First-principles data

DFT (r2SCAN) predicts that Ta3Zr2Fe2 [C2/m] (+1.2% biaxial strain in the (001) plane) has a longest distance from Zr to its first shell of neighbours of 2.668 Å and a strain normal to the (001) plane of -1.622 %.